When the elementary step CH<sub>3</sub>C(C)O* + O* → CH<sub>2</sub>C(C)O* + OH* on Mo(321) is calculated with r2SCAN+rVV10//rev-vdW-DF2 (remark: not checked against measurements), the reaction energy (each species adsorbed separately) is 0.63 eV.
When *CH<sub>3</sub>NC(CH<sub>2</sub>)NCH<sub>3</sub> → *CH<sub>3</sub>NC(CH<sub>2</sub>)NCH<sub>2</sub> + *H over Ru(10-11) is calculated with rev-vdW-DF2 (remark: not checked against measurements), the reaction energy (each species adsorbed separately) is -0.21 eV.